The complex formed by a magnesium-for-aluminum substitution and a hafnium-for-aluminum substitution in theta-aluminium oxide (charge +1, spin 1/2, on the Al site with 6 O at a mean 1.93 Å and the Al site with 6 O at a mean 1.93 Å, about C1 symmetry) was studied in HSE06 (remark: HSE06, which gave the structure, may spread the hole too far), where its net spin on all the Al atoms equals -0.01 electrons, its net spin on all the Hf atoms equals 0.00 electrons, its net spin on all the Mg atoms equals 0.00 electrons and its net spin on all the O atoms equals 1.02 electrons.
Within r2SCAN+rVV10, the reaction Si-O + H2S → Si-SH + H-O of one molecule with one Si-O bond in amorphous La2Si2O7 network (at one 1.61 Å bond picked for a low transition state, with the attacked Si bonded to 4 O, and the leaving O to 1 Si and 2 La at angles of 99° and 109° to the bond, in the product) (remark: a learned potential made the glass; other bonds change too; the attacked bond doesn't fully break) is found to have a distance from the attacked Si to the leaving O of 1.70 Å, a distance from the attacked Si to the molecule's S of 2.35 Å, a distance from the molecule's S to the transferred H of 2.72 Å and a distance from the leaving O to the transferred H of 0.99 Å.
Interstitial molybdenum (Mo_i) diffusion in trinickel silicide (space group #221) was studied in r2SCAN (remark: not checked against measurements), where its migration barrier (in all three dimensions) equals 1.64 eV and its solution energy at the highest saddle (against bulk Mo) equals 6.62 eV.
Within one-shot HSE06 on r2SCAN+rVV10 orbitals and geometries, a free-standing (-111) film of 6 cation layers cut from monoclinic (P21/c) ZrO2 (bare, doped with 1 Al for Zr and 1 F for O per 44 Å² cell, dopants in the middle layers) (remark: not checked against measurements; the k-mesh can miss a band edge) is found to have an ionisation energy (face with the higher vacuum level) of 7.62 eV, an ionisation energy (face with the lower vacuum level) of 7.58 eV, an electron affinity (face with the higher vacuum level) of 2.46 eV, an electron affinity (face with the lower vacuum level) of 2.42 eV and a computed band gap (counting any surface states) of 5.2 eV.
Within HSE06, Cd on Ga's site next to In on Ga's site in wurtzite GaN (space group P63mc) (charge 0, spin 1/2, about Cs symmetry, nucleus: Ga with 4 N at 1.93 to 1.95 Å, 1.94 Å from the atom with the most spin) is found to have a quadrupole coupling eQVzz/h of ⁶⁹Ga of 12.2 MHz, a field-gradient asymmetry η of 0.12, a net spin on the atom (in its Voronoi cell) of -0.008 electrons, a net s spin on the atom (in its PAW sphere) of -0.004 electrons, a net p spin on the atom (in its PAW sphere) of -0.009 electrons and a net d spin on the atom (in its PAW sphere) of 0.005 electrons.
A C atom (in C6H14NSi; bonded to 3 H and C; one of 2 alike) of reacted SiH3(NiPr2) (split into C6H14NSi (on N and Si), H (on Si) and 2 × H (on N)) on bare β-Si3N4(0001) (coverage 0.67 per nm²) was studied in r2SCAN on r2SCAN+rVV10 geometries (remark: the surface is metastable, as it has a lower form; other products may be lower), where its Bader charge of C (ground state) equals -0.03 e, its Bader charge of C (with the core hole, counting its charge) equals -1.09 e, its adsorbate's gain of Bader electrons with the core hole (which overstates the charge transfer) equals 0.17 and its range of the initial-state C 1s shifts over the like atoms (highest less lowest) equals 0.13 eV.
Within rev-vdW-DF2//r2SCAN+rVV10, the etch step NF3(g) → F (on 1 Zn) + F (on 2 Zn) + NF (on 1 O), with the surface's Zn-O formed, and Zn-O parted (NF3 breaking its N-F bond) on pristine wurtzite ZnO(10-10) (1.34 nm² cell) (remark: not checked against measurements; a lower path may exist) is found to have an activation barrier (from the adsorbed state) of 0.27 eV, a transition-state energy (relative to the separated reactants) of 0.00 eV, a reverse barrier of 2.75 eV and an overall barrier (largest rise from any state to a later one) of 0.27 eV.
An ordered monolayer of the thiol C6H5F9S (R-SH → RS* + ½ H2, R = 1H,1H,2H,2H-perfluorohexyl) on pristine Co(0001) (3.81 molecules per nm², 2 per cell) was studied in BEEF-vdW on rev-vdW-DF2 geometries (remark: not checked against measurements; uncertain by about 0.2 μB), where its change in the ferromagnetic slab's spin moment on coating equals -0.4 μB per molecule.
the reaction Ir(hfac)(CO)2(g) + 1/2 Si2H6(g) → Ir(s) + SiH3OC(CF3)(CHC(CF3)(O))(g) + 2 CO(g) (hfac: hexafluoroacetylacetonate) was studied in ωB97M-V with measured sublimation enthalpies (remark: this method missed its lab check), where its reaction enthalpy at 298 K equals -0.03 eV.
La at an Ru site in a-Ru70Ta30 (mean over sites) was studied in PBEsol on r2SCAN geometries (remark: the same calculation in r2SCAN missed its lab check; a learned potential made the glass; some hops differ from the host atom's; only 1 site gave a value; sites were chosen for an easy hop of the host's atom), where its activation energy of the vacancy hop relative to Ru's own (barrier difference less binding) equals -2.96 eV.
Within PBEsol on r2SCAN geometries, the recoil ejection of Mg from the surface of initially bare MgO(100), then modified (O replaced by 2 Cl: 5.7 per nm²) (kick along the outward normal to the Mg atom, which has 6 Mg-Cl bonds to the surface and lies 1.42 Å below the highest atom, 1.41 nm² cell at 0 K) (remark: not checked against measurements) is found to have a frozen-atom removal energy (to take neutral Mg far away with every atom frozen) of 8.93 eV.
the second transition state of OH⁻-induced Si-Si bond cleavage in the Si cluster model Si(SiH3)F2-SiH3 in aqueous solution (4 further explicit waters, etchant at 1 mol/L, associative path; at this point: Si-Si breaks and H transfer) was studied in ωB97M-V/SMD//B3LYP-D4, where its Si-Si Wiberg bond order (bond to the leaving group) equals 0.14, its intrinsic atomic orbital charge on the central Si equals 1.58 e and its intrinsic atomic orbital charge on the leaving Si equals -0.27 e.
Within HSE06 on r2SCAN+rVV10 geometries, the polar Pca2₁ phase of Hf0.5Zr0.5O2 with 6.25 cat.% Sr and compensating vacancies on 3.12% of O sites ((111) film at -2% biaxial strain, one quasi-random Hf15Zr15Sr2O62 cell, lowest unconstrained path found for polarization reversal in 32 formula units) is found to have a computed band gap (at the transition state) of 5.6 eV.
a bilayer of GaSe-type Ga2SeTe (Te-Ga-Ga-Se from the bottom) on ZrSe2 sliding from AbC AbbA to AbC BccB stacking (sites lettered from the bottom, anions in capitals, strained to a common lattice) was studied in rev-vdW-DF2 (remark: not checked against measurements; rough, as the gap is nearly or fully closed; sensitive to the choice of valence shells), where its interlayer binding energy (in AbC AbbA stacking) equals 19.03 meV/Å², its sliding barrier (out of AbC AbbA stacking) equals 26.48 meV per unit cell, its sliding barrier per area (out of AbC AbbA stacking) equals 2.056 meV/Å², its sliding barrier (out of AbC BccB stacking) equals 8.10 meV per unit cell and its peak interlayer shear stress (out of AbC AbbA stacking) equals 404 MPa.
Within RPBE on r2SCAN geometries, dissolved Al in TiSi (space group Pnma) (rich limits set by the pure elements or spontaneous vacancies, ignoring other compounds) (remark: not checked against measurements) is found to have an equilibrium activation energy of diffusion as an interstitial, from its most stable site (Ti-rich) of 6.71 eV and an equilibrium activation energy of diffusion as an interstitial, from its most stable site (Si-rich) of 5.23 eV.
Within optB88-vdW//rev-vdW-DF2, Mo(CH2CHCHCH2)3* → Mo(CH2CHCHCH2)2* + CH2CHCHCH2* on Mo(110) precovered with 11.4 O atoms/nm² (1.75 nm² cell) (remark: the same calculation in rev-vdW-DF2 missed its lab check on clean surfaces' barriers; the layer has a lower arrangement that the search missed; the barrier may be far too high, as the path may not begin at the reactant's lowest pose; the layer rearranges into a higher form than its reference, and a lower one may exist; only an estimate, as no saddle converged) is found to have an activation barrier from the adsorbed reactant of 2.04 eV.